DFT results

According to PBEsol+DMFT at 600 K with a fixed double counting, CFe₂LuSi (Cmcm) (double counting: fixed, kelvin: 600) has a share of the density of states projected onto magnetic ions at the poorer gap edge in dynamical mean-field theory (0 if there is no gap or a wide band sets it) of 0.0 %. According to PBEsol+DMFT at 600 K, MnO₄Ti₂ (Fd-3m) (double counting: following, kelvin: 600) has a share of the density of states projected onto magnetic ions at the poorer gap edge in dynamical mean-field theory (0 if there is no gap or a wide band sets it) of 0.0 %.